Computed values

Compound  Space group  Method  Result
SrPdAu  Imma  r²SCAN  elastic constant (C11) 131 GPa; elastic constant (C12) 53.9 GPa; elastic constant (C13) 77.9 GPa; elastic constant (C22) 136 GPa; elastic constant (C23) 65.3 GPa; elastic constant (C33) 121 GPa
orthorhombic bromine  Cmce  r2SCAN+rVV10  elastic constant (C11) 20.5 GPa; elastic constant (C12) 6.2 GPa; elastic constant (C13) 1.1 GPa; elastic constant (C22) 24.0 GPa; elastic constant (C23) 21.8 GPa; elastic constant (C33) 44.0 GPa
tetragonal intermetallic Y2Ir3CuAl4  P-4m2  r²SCAN  elastic constant (C11) 158 GPa; elastic constant (C12) 112 GPa; elastic constant (C13) 132 GPa; elastic constant (C33) 172 GPa; elastic constant (C44) 42.8 GPa; elastic constant (C66) 33.9 GPa
orthorhombic intermetallic Y2NiRhGa4  Amm2  r²SCAN  elastic constant (C11) 146 GPa; elastic constant (C12) 110 GPa; elastic constant (C13) 55.6 GPa; elastic constant (C22) 180 GPa; elastic constant (C23) 82.8 GPa; elastic constant (C33) 132 GPa
CaCuScSe3  P21/m  r²SCAN  elastic constant (C46) 1.3 GPa
La2MnNi3Ge4  P-4m2  r²SCAN  elastic constant (C11) 188 GPa; elastic constant (C12) 51.4 GPa; elastic constant (C13) 83.1 GPa; elastic constant (C33) 160 GPa; elastic constant (C44) 70.4 GPa; elastic constant (C66) 41.7 GPa
orthorhombic cesium uranium zirconium telluride (CsUZrTe5)  Pmma  r2SCAN+rVV10  elastic constant (C44) 8.5 GPa; elastic constant (C55) 21.2 GPa; elastic constant (C66) 9.7 GPa
triclinic magnesium scandium tungsten oxide (Mg2ScWO6)  P1  r2SCAN+U  elastic constant (C45) -0.2 GPa; elastic constant (C46) -5.1 GPa; elastic constant (C56) 3.1 GPa
tetragonal intermetallic Ta3W4Cr  P4/mmm  r²SCAN  elastic constant (C11) 421 GPa; elastic constant (C12) 193 GPa; elastic constant (C13) 184 GPa; elastic constant (C33) 432 GPa; elastic constant (C44) 89.6 GPa; elastic constant (C66) 82.4 GPa
Ni2CoMn3(PO4)6  P1  r2SCAN+U  elastic constant (C11) 221 GPa; elastic constant (C12) 123 GPa; elastic constant (C13) 109 GPa; elastic constant (C22) 231 GPa; elastic constant (C23) 105 GPa; elastic constant (C33) 243 GPa
monoclinic tantalum tungsten silicide (TaWSi4)  C2/m  r²SCAN  elastic constant (C46) -0.3 GPa
tetragonal intermetallic Pd4Pt4Zn  I4/mmm  r²SCAN  elastic constant (C11) 345 GPa; elastic constant (C12) 132 GPa; elastic constant (C13) 181 GPa; elastic constant (C33) 267 GPa; elastic constant (C44) 75.4 GPa; elastic constant (C66) 33.7 GPa